First-principles data

Formula, Symmetry, System, Theory, Remark, ΔE_sub [eV]
copper selenophosphate (Cu3PSe4), Pmn21, "Pb substituting for Cu (PbCu) (site 1 of 2), site fraction 1/12", BEEF-vdW, doubtful: it includes the strain energy of another functional's geometry, 0.4
PdTe2, P-3m1, "Ga substituting for Pd, 1 in 9", rev-vdW-DF2, -, 0.4
A15 trimolybdenum silicide, -, "Ga substituting for Mo (GaMo), site fraction 1/24", DFT (LDA), doubtful: it includes the strain energy of another functional's geometry, 1.6
vesignieite (BaH2Cu3V2O10), C2/m, "S substituting for O (S_O) (site 1 of 4), site fraction 1/20", GAM, not the ground state; doubtful: it includes the strain energy of another functional's geometry, 1.7
ZrNbAlC, P63mc, "Mo substituting for Nb (MoNb), site fraction 1/8", DFT-PBEsol, -, 0.7
Ag2CdSiS3Se, Cm, "As substituting for Se (AsSe), site fraction 1/4", DFT-r2SCAN, -, 1.5
C11b Cr2Al, -, "Ga substituting for Al (GaAl), site fraction 1/9", DFT-PBEsol, -, 0.2
YSi3, I4/mmm, "In substituting for Y (17-fold site), 1 in 8", DFT-HSE06, doubtful, 3.3
SrMo2Si2C, P4/mmm, "O substituting for C, 1 in 4", DFT-PBEsol, -, -2.9
ZrMo3S5Te3, P3m1, "As substituting for S (AsS) (site 4 of 5), site fraction 1/20", PET-OMat-S (machine-learned potential), doubtful: it includes the strain energy of another functional's geometry, 2.0
GaAlAsSb, R3m, "Mg substituting for Ga (next to 4 As), 1 in 8", r²SCAN+SOC, -, -0.2
ordered Ga0.25Al0.75Sb, Amm2, "Se substituting for Sb (SeSb) (next to 4 Al), site fraction 1/16", DFT-PBEsol, -, -0.2
Pd2InSb, P-6m2, "Ga substituting for Sb (GaSb), site fraction 1/8", DFT-r2SCAN, doubtful, 0.0
V2RhGa, I4/mmm, "In substituting for Ga (In_Ga), site fraction 1/8", DFT-PBEsol, -, 1.3
infinite-layer SrCuO2, P4/mmm, "Ir substituting for Sr, 1 in 8", DFT-HSE06, doubtful: it includes the strain energy of another functional's geometry, 7.2
Y4Cu2ZnGa, R-3m, "Pb substituting for Ga (PbGa), site fraction 1/4", MS1, doubtful: it includes the strain energy of another functional's geometry, 0.1
Hf5Sn3, P63/mcm, "Sc substituting for Hf (ScHf) (8-fold site), site fraction 1/20", DFT-HSE06, -, -0.3
Pt3Al, Pm-3m, "Be substituting for Al (BeAl), site fraction 1/8", DFT-PBEsol, -, 1.8
Mg2PtGaO6, R3, "Ge substituting for Ga (GeGa), site fraction 1/4", rev-vdW-DF2, doubtful: it includes the strain energy of another functional's geometry, -0.3
ZnS, P3m1, "Fe substituting for Zn (site 1 of 8), 1 in 24", MACE-MPA-0 (machine-learned potential), -, 1.4
Hf3Te2, I4/mmm, "Co substituting for Hf (CoHf) (10-fold site), site fraction 1/15", MS0, doubtful: it includes the strain energy of another functional's geometry, 0.4
CuHg2AlTe4, Pmn21, "Ni substituting for Al, 1 in 4", DFT-HSE06, doubtful: it includes the strain energy of another functional's geometry, 2.3
Ba2Mg3In4Al, C222, "Sn substituting for Mg (4-fold site), 1 in 9", vdW-DF-C09, doubtful: it includes the strain energy of another functional's geometry, -0.3
YGa2Sb, P4/mmm, "As substituting for Sb (AsSb), site fraction 1/8", r²SCAN+SOC, -, -0.2
Zr3S2Se4, P3m1, "N substituting for Se (NSe) (site 4 of 4), site fraction 1/16", DFT (LDA), doubtful: it includes the strain energy of another functional's geometry, 0.6
MoGa3, P42/mnm, "Li substituting for Ga (LiGa) (3-fold site), site fraction 1/24", DFT-PBEsol, -, 1.1
Mg2ScSn, P4/mmm, "Sb substituting for Sn (SbSn), site fraction 1/8", SOGGA, doubtful: it includes the strain energy of another functional's geometry, 0.0
LaIr2CoAl4, R-3m, "Fe substituting for Ir (FeIr), site fraction 1/8", PET-OMat-S (machine-learned potential), -, 1.8
tr6-calcium disilicide, -, "Na substituting for Ca (NaCa), site fraction 1/8", SevenNet-0 (machine-learned potential), -, 1.1
CaAu2In, Fm-3m, "Hg substituting for Au, 1 in 16", DFT-HSE06, -, 0.3
In5GaP5Sb, Pmm2, "Si substituting for P (SiP) (site 3 of 5), site fraction 1/20", DFT-r2SCAN, -, 1.7
PtPS, P213, "Se substituting for S, 1 in 16", DFT-PBEsol, -, 0.3